Computed values

Calculations on the (100) surface of Ti7Fe17Si8 (Fm-3m) with r²SCAN yield a surface formation energy of 2.55 J/m². Calculations on rhombohedral CdCN₂ (R-3m) with r2SCAN+D4 yield a formation enthalpy of -0.05 eV atom⁻¹. With r²SCAN, we obtain for rock-salt ZrC (Fm-3m) a K_0 of 231 GPa. As measured, it has a bulk modulus of 223 GPa (cubic, polycrystal, 293 K). Calculations on orthorhombic Ru₂Te₅ (Pbcn) with r2SCAN+rVV10 yield a ρ of 8.45 g/cc, a ΔE vs. competing phases of 80 meV per atom, a cohesive energy E_c of 3.97 eV atom⁻¹ and a DOS at E_F of 0.48 per eV per atom. With Boltzmann equation in PET-MAD, on a structure that the potential relaxed and DFT didn't, we obtain for trigonal Ac₂O₃ (P-3m1) (temperature: 300) an orientationally averaged κ_ph at room temperature from the BTE with MLIP force constants of 6.00 W m⁻¹ K⁻¹, a lattice thermal conductivity (LTC) along the highest-LTC direction, MLFF-based BTE, 300 K of 6.62 W m⁻¹ K⁻¹, a lattice thermal conductivity along the least conductive direction at room temperature (BTE, machine-learned potential) of 4.75 W m⁻¹ K⁻¹, a max/min LTC anisotropy at room temperature (MLIP-BTE) of 1.39, an average lattice thermal conductivity without isotope scattering at room temperature from the Boltzmann transport equation with a machine-learned interatomic potential of 6.00 W m⁻¹ K⁻¹ and an average phonon broadening relative to mode frequency at room temperature from the BTE with a machine-learning force field of 2.20 %. Calculations on tetragonal CaBeO₂ (I-42d) with r²SCAN yield a net magnetization of 0.00 μB/atom. Calculations on ScBr2Cl (C2/m) with r2SCAN+rVV10 yield a shear modulus of elasticity of 13 GPa and an E-modulus of 33 GPa. With r2SCAN, for the best-conducting or the mean polarisation, we obtain for Na4Sn2P2Cl3 (R-3m) a photon energy at which the interband ε_2 reaches 1 for the best-conducting or the mean polarization of 0.98 eV and a first plasmon energy E_p (best-conducting or mean polarisation) of 0.58 eV. With r²SCAN, we obtain for rhombohedral TiV₄Al₂C₃ (R-3m) a shear modulus of elasticity of 146 GPa and an E-modulus of 350 GPa. With r²SCAN, we obtain for hexagonal Mo₅SiP₄ (P-6m2) a shear modulus of elasticity of 138 GPa and an E-modulus of 345 GPa. With PBEsol, we obtain for Ba2CeTiO6 (Fm-3m) an average volume per atom of 14.6 Å³/atom. Calculations on rhombohedral CaTi₃N₄ (R-3m) (wavelength: 555, thickness: 200) with PBEsol, from the optical spectrum yield an intraband plasma frequency of 3.92 eV. With r²SCAN, we obtain for rutile NbO₂ a formation enthalpy of -2.75 eV atom⁻¹. Experimentally, it has a formation enthalpy of -797 kJ/mol (rutile type). Calculations on CuAu-ordered GaAlN₂ with r²SCAN yield a K_0 of 204 GPa. Calculations on rhombohedral PbBi₂Te₄ (R-3m) with HSE06+D3 yield a formation enthalpy of -0.31 eV atom⁻¹. When it is measured, the formation enthalpy is -150 kJ/mol. Calculations on cubic BP with HSE06 yield a net magnetization of 0.00 μB/atom. Calculations on BaAcC4 (C2/m) with r²SCAN yield a net magnetization of 0.00 μB/atom. With r2SCAN+U, we obtain for rhombohedral FeAl₃O₆ (R3) a formation enthalpy of -2.94 eV atom⁻¹. Calculations on cubic Mg₄RhPt₆Si₆ (Im-3m) with r²SCAN yield an average volume per atom of 15.1 Å³/atom. With r2SCANh, we obtain for K2CdSnTeSeS2 (P1) a static k value of 9.3. Calculations on tetragonal BaPb₁₄Ti₁₆SnO₄₈ (P4mm) with r²SCAN yield a shear modulus of elasticity of 43 GPa and an E-modulus of 108 GPa. With anisotropic Eliashberg theory in r2SCAN, we obtain for tetragonal Nb₄SnTe (P4mm) a superconducting transition temperature from anisotropic Eliashberg theory with the r2SCAN functional of 5.3 K. Calculations on orthorhombic K₂NaAgAl₄S₈ (P2₁2₁2₁) with r2SCAN+rVV10 yield a shear modulus of elasticity of 19 GPa and an E-modulus of 50 GPa. With derived from AMSET without the carriers' screening of phonons (r2SCAN's bands fitted to HSE06's, with spin-orbit coupling), and from the phonons' Boltzmann equation (r2SCAN+rVV10), we obtain for tetragonal Mg₅Bi₂Sb₈ (I4₁22) (temperature: 300) a maximum n-type thermoelectric figure of merit at 900 K (κ_L scaled from 300 K) of 2.72. Calculations on trigonal CsAu₃S₂ (P-3m1) with r²SCAN yield a K_0 of 12 GPa. Calculations on monoclinic ZnInAl₂As₃Se (Pm) (temperature: 300) with r²SCAN yield a lattice thermal conductivity κ_L in the c direction at room temperature from the phonon BTE with the r2SCAN functional of 10.27 W m⁻¹ K⁻¹. With r²SCAN, we obtain for trigonal Li₂In₃Ge₃ (P3m1) a ρ of 5.20 g/cc, a cohesive energy E_c of 2.96 eV atom⁻¹ and a DOS at E_F of 0.253 per eV per atom. Calculations on triclinic Ga₁₁O₁₅N (P1) with HSE06 yield a calculated bandgap energy of 3.49 eV. Calculations on triclinic Y₅V₂O₁₂ (P-1) with r2SCAN+U, at 0 K, by one route yield a spontaneous polarization P_s of 0 μC/cm². Calculations on hexagonal ZrAt₂ (P6₃/mmc) with HSE06 yield a calculated bandgap energy of 0.64 eV. With r²SCAN, we obtain for tetragonal PmPt₂B₂C (I4/mmm) a formation enthalpy of -0.71 eV atom⁻¹. Calculations on orthorhombic TiNb₂V₂O₆ (Cmcm) (double counting: following, bands: r2scan, kelvin: 600, wavelength: 633) with r2SCAN+DMFT at 600 K with no U on the anions yield a paramagnetic-phase gap from DMFT optics of 1.3 eV, a R(633 nm) from DMFT of 36 %, an optical absorption coefficient α at λ = 633 nm (DMFT) of 21.2 per μm, a photon energy at α = 5 × 10⁴ cm⁻¹ for an insulator in DMFT of 1.5 eV and a fraction of incident solar energy absorbed by the 200 nm insulating layer in DMFT of 64 %.